First-principles data

With DFT-LDA, we obtain for a neutral O interstitial in GeO2 (Pna21) (24-atom cell, O-rich) a defect formation enthalpy ΔH_f of 1.58 eV.
With HSE06 hybrid DFT, we obtain for a neutral P vacancy in In2Al2N3P (Pm) (32-atom cell, from the pure elements) (remark: doubtful: it includes the strain energy of another functional's geometry) a defect formation enthalpy ΔH_f of -0.65 eV.
Calculations on neutral Va_{Pt} (site 3 of 4) in Fe1 Pt9 Zr2 (P4/mmm, #123) (24-atom simulation cell, with respect to the elemental phases) with r2SCAN meta-GGA (remark: not the ground state) yield a defect formation enthalpy ΔH_f of 2.16 eV.
With GGA-PBEsol, we obtain for neutral Va_{P} (next to 1 Ga and 3 In) in Ga1 In2 P3 (P21, #4) (24-atom simulation cell, with respect to the elemental phases) a defect formation enthalpy ΔH_f of 2.48 eV.
Calculations on neutral Va_{C} (next to 6 Mo) in C4 Mo2 Ta1 W1 (P3m1, #156) (32-atom simulation cell, with respect to the elemental phases) with GGA-PBEsol yield a defect formation enthalpy ΔH_f of 2.06 eV.
Calculations on neutral Te_{Ti} in ordered Zr0.5Ti0.5Te2 (P2/m, #10) (24-atom simulation cell, with respect to the elemental phases) with r²SCAN+D3(BJ) yield a defect formation enthalpy ΔH_f of 3.28 eV.
With DFT-LDA, we obtain for a neutral Ga-on-Sn antisite in Y6GaSn2 (P-62m) (27-atom cell, from the pure elements) (remark: doubtful: it includes the strain energy of another functional's geometry) a defect formation enthalpy ΔH_f of 0.92 eV.
With HSE06 hybrid DFT, we obtain for neutral Va_{Sn} (next to 3 Si and 1 Sn) in Ge2 Si3 Sn2 (Cm, #8) (42-atom simulation cell, with respect to the elemental phases) (remark: doubtful: it includes the strain energy of another functional's geometry) a defect formation enthalpy ΔH_f of 1.40 eV.
Calculations on a neutral Ga vacancy (site 3 of 3) in Mg2PdGa8 (P4/mmm) (33-atom cell, from the pure elements) with GGA-PBEsol yield a defect formation enthalpy ΔH_f of 0.61 eV.
Calculations on neutral Cu_{Te} in Cu3 Se2 Te2 V1 (Cmm2, #35) (32-atom simulation cell, with respect to the elemental phases) with r²SCAN+rVV10 (remark: doubtful: it includes the strain energy of another functional's geometry) yield a defect formation enthalpy ΔH_f of 3.61 eV.
Calculations on neutral Va_{Zr} in ordered Zr0.5Ti0.5Sb (P21, #4) (32-atom simulation cell, with respect to the elemental phases) with GGA-PBEsol yield a defect formation enthalpy ΔH_f of 2.68 eV.
With GGA-PBEsol, we obtain for neutral Va_{S} (site 6 of 6) in Mg3 Pb5 S8 (Amm2, #38) (32-atom simulation cell, with respect to the elemental phases) a defect formation enthalpy ΔH_f of 2.55 eV.
Calculations on neutral Va_{Sn} in Bi1 Pt9 Sn2 (P4/mmm, #123) (24-atom simulation cell, with respect to the elemental phases) with PET-OMat-S (machine-learned potential) yield a defect formation enthalpy ΔH_f of 1.95 eV.
With MS1, we obtain for neutral Sb_{i} in Al1 As2 Ga5 Sb4 (Pm, #6) (24-atom simulation cell, with respect to the elemental phases) (remark: doubtful: it includes the strain energy of another functional's geometry) a defect formation enthalpy ΔH_f of 2.91 eV.
With PET-OMAD-S (machine-learned potential), we obtain for a neutral Rh-on-Ga antisite in Sc2Rh4ZnGa (P4/mmm) (32-atom cell, from the pure elements) a defect formation enthalpy ΔH_f of 2.72 eV.
Calculations on neutral Va_{N} in N1 Pt1 Sb1 Sr2 (P4/mmm, #123) (30-atom simulation cell, with respect to the elemental phases) with r²SCAN+SOC (remark: doubtful: it includes the strain energy of another functional's geometry) yield a defect formation enthalpy ΔH_f of 2.24 eV.
Calculations on neutral Va_{Al} (7-fold site) in Al3 Pd4 Y1 (R-3m, #166) (32-atom simulation cell, with respect to the elemental phases) with GGA-PBEsol yield a defect formation enthalpy ΔH_f of 2.45 eV.
With MS1, we obtain for a neutral Pt vacancy in Hf6PtBi (Pm-3) (32-atom cell, from the pure elements) (remark: doubtful: it includes the strain energy of another functional's geometry) a defect formation enthalpy ΔH_f of 5.36 eV.
With r²SCAN+rVV10, we obtain for a neutral Ni-on-Ti antisite in TiNi4Au (F-43m) (24-atom cell, from the pure elements) a defect formation enthalpy ΔH_f of 3.36 eV.
With GGA-PBEsol, we obtain for neutral Rh_{Pt} in Mo1 Pt4 Rh4 (I4/mmm, #139) (27-atom simulation cell, with respect to the elemental phases) a defect formation enthalpy ΔH_f of 0.04 eV.
Calculations on neutral Va_{Sr} in Ni1 Si1 Sr1 (P4/nmm, #129) (24-atom simulation cell, with respect to the elemental phases) with r2SCAN meta-GGA yield a defect formation enthalpy ΔH_f of 2.64 eV.
With PET-OMat-S (machine-learned potential), we obtain for neutral H_{i} in H6 Pt1 Sr2 (Cmce, #64) (36-atom simulation cell, with respect to the elemental phases) a defect formation enthalpy ΔH_f of 0.67 eV.
With HSE06 hybrid DFT, we obtain for neutral Va_{Mg} (site 1 of 2) in Cd2 Mg1 Te3 (P3m1, #156) (36-atom simulation cell, with respect to the elemental phases) (remark: doubtful: it includes the strain energy of another functional's geometry) a defect formation enthalpy ΔH_f of 4.75 eV.
With GGA-PBEsol, we obtain for a neutral Ru vacancy (next to 6 Al, 2 Nb and 6 Ru) in NbRu5NiAl5 (I-4m2) (24-atom cell, from the pure elements) a defect formation enthalpy ΔH_f of 1.84 eV.
Calculations on a neutral Mg interstitial in Mg2AgO6I (R3) (40-atom cell, from the pure elements) with MS2 (remark: doubtful: it includes the strain energy of another functional's geometry) yield a defect formation enthalpy ΔH_f of -2.67 eV.
With HSE06 hybrid DFT, we obtain for neutral Va_{Ru} (8-fold site) in Al3 Co1 Ni2 Ru2 (R3m, #160) (32-atom simulation cell, with respect to the elemental phases) (remark: doubtful: it includes the strain energy of another functional's geometry) a defect formation enthalpy ΔH_f of 0.83 eV.
Calculations on a neutral Cd-on-Ge antisite (next to 6 Cd and 3 Yb) in YbCdGe (P31m) (27-atom cell, from the pure elements) with r2SCAN meta-GGA (remark: doubtful: it includes the strain energy of another functional's geometry) yield a defect formation enthalpy ΔH_f of 0.76 eV.
Calculations on neutral Va_{Pt} (13-fold site) in B1 Pt4 Sr1 (P6/mmm, #191) (36-atom simulation cell, with respect to the elemental phases) with PET-MAD-S 1.6 (machine-learned potential) yield a defect formation enthalpy ΔH_f of 1.72 eV.
With r2SCAN meta-GGA, we obtain for a neutral Se vacancy in CdZnSeTe (R3m) (28-atom cell, from the pure elements) a defect formation enthalpy ΔH_f of 2.92 eV.
With MACE-MPA-0 (machine-learned potential), we obtain for neutral N_{i} in C1 Ge1 Y3 (Cmcm, #63) (30-atom simulation cell, with respect to the elemental phases) a defect formation enthalpy ΔH_f of -2.23 eV.
Calculations on neutral Hf_{Fe} in Fe1 Hf1 In1 Rh1 (F-43m, #216) (32-atom simulation cell, with respect to the elemental phases) with PET-OMat-S (machine-learned potential) yield a defect formation enthalpy ΔH_f of 1.38 eV.
With MACE-MPA-0 (machine-learned potential), we obtain for neutral Ga_{Mn} in Al1 Ga1 Mn1 (P42/mmc, #131) (24-atom simulation cell, with respect to the elemental phases) a defect formation enthalpy ΔH_f of 1.17 eV.